{"compound": "orthorhombic Hg1 Mg2 S3", "space_group": "Fdd2, orthorhombic", "method": "PET-OMat-S (machine-learned potential)", "volume [Å³/atom]": 24.3}